First-principles data

Calculations on B2 cesium bromide with DFT (PBE) yield a ΔH_f of -1.85 eV atom⁻¹. When it is measured, the formation enthalpy is -405.8 kJ/mol (298 K).